{"formula": "bare W(110) vs. a-SiO₂ (4.1 OH/nm²)", "case": "initial uptake of (cyclopentadienyl)tris(dimethylamido)hafnium after the inhibitor HCOOH (100 Pa; a layer with a one-molecule gap in each cell wherever it stays), precursor at 10 Pa", "xc": "transition-state theory on rev-vdW-DF2//r2SCAN+rVV10 (no better than guessing on published processes)", "remark": "this method missed its lab check on sticking probabilities; first steps on ideal surfaces, not a film's selectivity; one patch of a glass that a learned potential made; the slab has a lower form; this approach missed its lab check on selectivity; uptake on SiO2 is rough; uptake on W(110) is rough", "base-10 logarithm of the uptake rate on W(110) relative to SiO₂ at 150 °C": -12.1}
{"formula": "a 3-atom Ni cluster on monolayer MoS2", "case": "lowest flat-lying form", "xc": "r2SCAN+rVV10", "minimum Ni–Ni distance within the cluster [Å]": 3.01, "shortest adsorbate–S(surface) distance [Å]": 2.08, "net Bader charge of the cluster [e]": 1.08, "net Hirshfeld spin moment of the cluster [μ_B]": 0.0, "cluster–substrate binding energy excluding the relaxation of the detached cluster (positive = bound) [eV]": 7.46}
{"formula": "P42/nmc tetragonal ZrO₂, Ba on 3.12% of cation sites, compensating O vacancies on 1.56% of O sites", "case": "clamped to the polar phase's (001) plane at -3% biaxial strain, in its own lowest orientation, one quasi-random Zr31BaO63 cell", "xc": "r2SCAN+rVV10", "effective coordination of Ba atoms": 7.3, "average bond length of Ba [Å]": 2.560, "effective coordination of Zr atoms": 6.4, "average bond length of Zr [Å]": 2.130, "effective coordination of O atoms": 3.2, "average bond length of O [Å]": 2.132}
{"formula": "reaction IrO(Cp)* → IrO* + (Cp)* on Ir(111)", "xc": "r2SCAN+rVV10//rev-vdW-DF2", "remark": "this method puts whole depositions too far uphill", "surface reaction energy ΔE, each adsorbate in its own cell [eV]": -0.67}